Simulation summary

GeSi₄C (No. 8) | MS2 (remark: doubtful: it includes the strain energy of another functional's geometry) | formation energy 0.2 eV per atom
NaSr₂AsCl₂ (No. 187) | DFT (PBE) | formation energy -1.6 eV per atom
Pt₅Ge₂Si₃ (No. 123) | DFT (PBE) (remark: doubtful: it includes the strain energy of another functional's geometry) | formation energy -0.2 eV per atom
Ru₂IrNi (No. 156) | DFT (PBE) | formation energy 0.0 eV per atom
CoPd₃Ge₂ (No. 38) | RPBE (remark: doubtful: it includes the strain energy of another functional's geometry) | formation energy -0.1 eV per atom
Cs2Ba2Cl5Br (Cmmm) | PET-OMAD-S (machine-learned potential) | formation energy -2.3 eV per atom
L11 PtAg | MS2 (remark: doubtful: it includes the strain energy of another functional's geometry) | formation energy 0.0 eV per atom
RuAg (Cmmm) | MACE-MPA-0 (machine-learned potential) | formation energy 0.6 eV per atom
Ca₂MnFeSi₂ (No. 115) | DFT (PBEsol) | formation energy -0.4 eV per atom
Gd₂Ru₃Rh₂B₄ (No. 55) | PBE+U | formation energy -0.4 eV per atom
BaSb₂ (No. 191) | DFT (PBEsol) | formation energy -0.7 eV per atom
WSeTe (No. 187) | r2SCAN+D3(BJ) | formation energy -0.3 eV per atom